Calculated properties

Hf2NiCu3Ga2 (#156)
functional: r2SCAN+rVV10
cell volume per atom: 14.5 Å³/atom

MgHg2Zn2Se5 (I-4m2), (100) surface, 6.2 Å film
functional: r2SCAN
surface energy σ: 0.37 J m-2

Y2O (#70)
functional: PBEsol
cell volume per atom: 19.4 Å³/atom

RbCu2Br3 (Cmcm), neutral Br vacancy (5-fold site), 24-atom cell
functional: HSE06
remark: doubtful
calculated largest gap near E_F: 1.434 eV

MgI2 (R-3m), sheet, 3 layers
functional: r2SCAN+D3(BJ)
calculated band gap: 4.17 eV

BeCd3Te4 (P-43m)
functional: B3PW91
calculated largest gap near E_F: 2.381 eV
calculated E_LUMO − E_HOMO: 2.381 eV

RuI3 (ruthenium triiodide) (#162)
functional: HSE06
largest atomic spin magnetic moment: 0.830 Bohr magnetons

FePt2Ni6 (#12)
functional: PBEsol
lowest ω_opt(Γ) (< 0 if imaginary): 103.2 cm⁻¹